DFT results

## triclinic Gd4CoAt5 in P-1
r²SCAN+rVV10 results
E_f: -1.01 eV atom⁻¹

## orthorhombic Ca2NiRhN2 in Pmmm
r²SCAN results
real part of the dielectric function at 633 nm: -1.5
absorptive part ε2 of the complex permittivity for 633 nm light: 4.9

## SrGeO3 in C2/c
r²SCAN results
Ge 4s orbital occupancy per atom: 0.5
occupied Ge 4s band centre relative to the VBM: -6.83 eV
Ge 4p orbital occupancy per atom: 1.0
occupied Ge 4p band centre relative to the VBM: -3.63 eV
O 2p orbital occupancy per atom: 5.1
occupied O 2p band centre relative to the VBM: -1.95 eV

## monoclinic TiPd8In2 in C2/m
r²SCAN results
absolute value of the nuclear quadrupole coupling constant of indium: 86.6 MHz
position of the highest-frequency peak in the indium NQR spectrum: 14.4 MHz

## orthorhombic ordered Ba0.2Sr0.8S in Immm
HSE06 results
calculated band gap: 3.33 eV

## tetragonal La2PdPt3P4 in P-4m2
r²SCAN results
minimum platinum–phosphorus bond distance d_min: 2.42 Å
minimum palladium–phosphorus bond distance d_min: 2.52 Å
minimum lanthanum–phosphorus bond distance d_min: 3.21 Å

## Na3UI2Br6 in C2/m
r²SCAN+U results
size of the spin moment per uranium atom with spin-orbit interaction included: 1.21 μB
net spin moment with SOC: 0.95 μB per formula unit

## tetragonal CrIr5P in P4/mmm
r²SCAN results
minimum iridium–phosphorus bond distance d_min: 2.40 Å
minimum chromium–iridium bond distance d_min: 2.69 Å
Ir–Ir nearest-neighbor distance: 2.69 Å